Calculated properties

LAK on r2SCAN geometries run on InGaZnO4 quenched into the amorphous state at 270 K ps⁻¹, In atom (with a share of the trapped electrons; neighbours O at 2.15, 2.16, 2.27, 2.34 and 2.37 Å; nearest metal Ga at 2.60 Å; 2.34 Å from the defect) at an O vacancy holding one H (charge -1; as H on metal; the missing O was bonded to 1 In, 1 Ga and 2 Zn; nearest metals Ga at 1.9 Å, Zn at 2.1 Å, In at 2.3 Å, Ga at 2.4 Å and Zn at 2.5 Å) (remark: such values missed their lab check, which had only other elements; a learned potential made the glass; metals trap two of the electrons, and in HSE06 such forms are almost never as stable as charge +1) finished: quadrupole coupling constant C_Q of ¹¹⁵In = 263 MHz, electric field gradient asymmetry parameter = 0.75